PdTa8 in I4/mmm, at p = 3 GPa by hybrid DFT (HSE06) → atomic volume 17.4 Å³/atom
ZrHfSr2O6 in I4/m by DFT (r2SCAN) → atomic volume 13.8 Å³/atom